DFT results

compound, symmetry, case, method, remark, result
Ge4S5O3, P1, -, WC, -, formation energy -0.73 eV/atom
trigonal SrCd₂Bi₂, P3̄m1, -, BEEF-vdW, -, density of states within about 0.2 eV of the Fermi level 0.080 states/eV per atom; shear modulus (Hill average) 11.87 GPa; Young's modulus (Hill average) 31.34 GPa; Poisson's ratio (Hill average) 0.320; longitudinal speed of sound in a polycrystal 2.535 km/s; transverse speed of sound in a polycrystal 1.304 km/s
PbMg4Te2Se3, Cm, -, PBEsol, -, lowest optical phonon at the zone centre (negative if imaginary) 29.36 cm⁻¹; mean electronic relative permittivity 6.144; long-wavelength refractive index (mean over directions) 2.479
monoclinic TaCoRh, C2/m, ε_biax = -0.5% in the (001) plane, HSE06, -, computed band gap 0.00 eV
cubic VCoSi, F4̄3m, -, HSE06, -, computed band gap 1.52 eV
cubic Ra₂YMoO₆, Fm3̄m, -, HSE06, -, lowest optical phonon at the zone centre (negative if imaginary) 86.07 cm⁻¹
Ti2SSe2Te, P3m1, -, rVV10, -, elastic constant C33 43.76 GPa; elastic constant C44 11.43 GPa; Poisson's ratio (Hill average) 0.260
monoclinic Hg₂Cd₂Se₃Te, Pm, -, r2SCAN, -, volume 30.7 Å³/atom
AuMnSb, P4/nmm, -, MACE-MPA-0 (machine-learned potential), not the ground state; without LO-TO splitting, highest zone-center phonon frequency 172 cm-1
tetragonal Sn₂PbSSeTe, I4mm, -, Hartree-Fock, -, computed band gap 4.07 eV
rhombohedral Ta₂V₃Cr, R3̄m, -, HSE12s, -, density of states within about 0.2 eV of the Fermi level 0.452 states/eV per atom
tetragonal Si₅CGe₄, I4̄m2, -, vdW-DF3-opt2, doubtful: it includes the strain energy of another functional's geometry, formation energy 0.20 eV/atom
Co2FePd5, I4/mmm, -, r2SCAN, -, lowest optical phonon at the zone centre (negative if imaginary) 97.91 cm⁻¹
gamma''-NbNi₃, I4/mmm, "+1% [110] uniaxial strain, lateral dimensions fixed", r2SCAN, -, mean distance to the nearest neighbour 2.550 Å; shortest distance from Ni to its first shell of neighbours 2.550 Å; longest distance from Ni to its first shell of neighbours 2.592 Å
rhombohedral LiLu₂NbO₆, R3, -, HSE12s, -, computed band gap 5.81 eV
monoclinic Sr₂CrNbO₆, C2/m, -, PBEsol, not the ground state, lowest optical phonon at the zone centre (negative if imaginary) 30.34 cm⁻¹